CoNi3GeSi3 in Pm was studied in PBEsol, where its min. Si–1NN distance equals 2.246 Å and its first-shell Si bond distance (max.) equals 2.657 Å. Within PBE, monoclinic GeSi2N4 in Pm is found to have a min. Si–1NN distance of 1.733 Å and a first-shell Si bond distance (max.) of 1.780 Å. Within r2SCAN, monoclinic Sn3GeSi2N8 in Pm is found to have a min. Si–1NN distance of 1.714 Å and a first-shell Si bond distance (max.) of 1.831 Å. monoclinic PdNi3GeSi3 in Pm was studied in PBE, where its min. Si–1NN distance equals 2.261 Å and its first-shell Si bond distance (max.) equals 2.670 Å. Within PBEsol, monoclinic SnGe3Si2N8 in Pm is found to have a min. Si–1NN distance of 1.702 Å and a first-shell Si bond distance (max.) of 1.805 Å. Within r2SCAN, monoclinic SnSiO4 in P21 is found to have a min. Si–1NN distance of 1.613 Å and a first-shell Si bond distance (max.) of 1.633 Å. monoclinic Ge5SiN8 in Pm was studied in PBE, where its min. Si–1NN distance equals 1.747 Å and its first-shell Si bond distance (max.) equals 1.794 Å. monoclinic GeSi3C3Sn in Cm was studied in r2SCAN, where its min. Si–1NN distance equals 1.885 Å and its first-shell Si bond distance (max.) equals 1.966 Å. monoclinic Ti2TaVGe2Si6 in C2 was studied in PBEsol, where its min. Si–1NN distance equals 2.489 Å and its first-shell Si bond distance (max.) equals 3.272 Å. Within PBEsol, monoclinic HfTaTiVSi8 in Cm is found to have a min. Si–1NN distance of 2.347 Å and a first-shell Si bond distance (max.) of 2.850 Å. Within PBEsol, monoclinic Ti2PdNiSi4 in Pm is found to have a min. Si–1NN distance of 2.358 Å and a first-shell Si bond distance (max.) of 2.906 Å. monoclinic Si5C3 in Cm was studied in r2SCAN, where its min. Si–1NN distance equals 1.870 Å and its first-shell Si bond distance (max.) equals 2.251 Å.